Task: estimate the PET-OMAD-S (machine-learned potential) result for a freestanding sheet of BiSb3TeSe5.
Answer: energy of mixing from BiSb3Te6 and BiSb3Se6 as such sheets 20.37 meV/atom

Task: estimate the PET-OMAD-S (machine-learned potential) result for a freestanding sheet of BiSb3Te2Se4.
Answer: energy of mixing from BiSb3Te6 and BiSb3Se6 as such sheets 15.71 meV/atom